Simulation summary

Calculations on Pt5In3 in Pbam, No. 55 with LDA yield a density of states within about 0.4 eV of the Fermi energy of 0.330 states/eV per atom.